Simulation summary

| formula | symmetry | system | method | remark | result |
|---|---|---|---|---|---|
| MgBe₂Se₃ | Cc | with the lattice vectors of MgBe₂S₃ | RS-DDH | - | calculated minimum direct energy gap 3.730 eV |
| PtGe₂ | Pnnm | (001) in-plane biaxial strain of +2%, no out-of-plane cell relaxation | r2SCAN meta-GGA | without LO-TO splitting | highest Γ-point phonon frequency 233 cm⁻¹ |
| ordered LaIn₀.₅Al₀.₅ | P4/mmm | - | HSE06 hybrid DFT | doubtful: it includes the strain energy of another functional's geometry | formation energy -0.5 eV atom⁻¹ |
| PdNiF₆ | R-3 | +2.25% shear, axes [0001] and [11-20] | r2SCANh | - | calculated band gap Eg 2.9 eV |
| Zr₃Bi₂ | R-3m | - | PET-OMat-S (machine-learned potential) | - | min. optical phonon freq. at Γ (imag. as negative) 49.52 cm⁻¹ |
| ordered Sr₀.₅Ca₀.₅Sb₂ | P-1 | -1% equibiaxial strain in (001) | PET-OMat-S (machine-learned potential) | - | energy relative to the unstrained structure 1.409 meV per atom; half-trace of the in-plane stress tensor (compression negative) -0.745 GPa |
| RuAu | P4/nmm | - | HISS | without LO-TO splitting | highest Γ-point phonon frequency 275 cm⁻¹ |
| Sn₂P₂Te₅ | P-3m1 | - | rVV10 | - | min. optical phonon freq. at Γ (imag. as negative) -95.68 cm⁻¹ |
| BeZnTe₂ | P-4m2 | uniaxial strain ∥ [001]: +1.5%, transverse dimensions constant | DFT (PBEsol) | - | energy relative to the unstrained structure 1.176 meV per atom; uniaxial stress σ (positive in tension) 1.268 GPa |
| ordered Sr₁.₅Ca₀.₅NBr | Pm | - | PET-OMAD-S (machine-learned potential) | - | K0 49 GPa |
| ordered BaZr₀.₅Ti₀.₅N₂ | P4mm | -1.2% equibiaxial strain in (001) | LAK | - | calculated band gap Eg 1.4 eV |
| Ga4AlP5 | Imm2 | - | DFT (PBEsol) | without LO-TO splitting | highest Γ-point phonon frequency 438 cm⁻¹ |
| Sr2ScSbO6 | C2/m | - | GAM | - | cell volume per atom 13 A^3/atom |
| In₃TeS₂ | C2/m | - | HSE06+D3(BJ) | - | directional harmonic mean hole mass ⟨1/mh*⟩⁻¹ 0.282 m₀; Hill shear modulus 14.50 GPa; polycrystalline Young's modulus (Hill) 37.56 GPa; highest zone-center phonon frequency of the computed cell 309.4 cm⁻¹; excess enthalpy over a mechanical mixture of R-3m InTe and R-3m InS 14.45 meV per atom; Poisson's ratio (Hill) 0.295 |
| ordered Hf₀.₂Zr₀.₈Se₂ | P-3m1 | uniaxial strain ε = +3% along [11-20] | r2SCAN+rVV10 | - | min. optical phonon freq. at Γ (imag. as negative) 13.24 cm⁻¹ |
| IrNi | R-3m | - | DFT-LDA | - | DOS within ~0.2 eV of EF 1.487 states/eV per atom; mean Fermi velocity ⟨vF⟩ 3.552 10⁵ m/s; intraband plasma frequency ωp (isotropic average) 7.667 eV; unscreened plasma energy in the basal plane 7.757 eV; bare c-axis plasma frequency ωp,c 7.485 eV; ⟨ρλ⟩ (orientational average) 4.155 10⁻¹⁶ Ω m² |